DFT results

LaIr2O6 (lanthanum iridium oxide) (space group P-31m), (0001)-oriented surface
functional: DFT-r2SCAN
surface energy σ: 1.02 J/m2